DFT results

orthorhombic Ti8CN7 (space group Cmmm, #65) (ε_biax = +1% in the (001) plane) was studied in rSCAN, where its mean density of states in a window of roughly ±0.4 eV centred on E_F equals 0.394 states/eV per atom.
Within r²SCAN, rhombohedral NaPSeTe (space group R3m, #160) (remark: doubtful: it includes the strain energy of another functional's geometry) is found to have a formation energy of -0.34 eV/atom.
Within RPBE, Sc3BN4 (space group Pm) (at 3 GPa) is found to have an orientationally averaged effective hole mass (harmonic average) of 0.984 mₑ.
cubic BaTiO3 (space group Pm-3m) (-4.5% biaxial strain in the (001) plane) was studied in r²SCAN, where its computed band gap E_g equals 2.10 eV. Experiment gives unstrained BaTiO3 (Pm-3m) a band gap of 3.41 eV (thermal gap from high-temperature equilibrium conductivity (above 600 C), conductivity minimum vs PO2).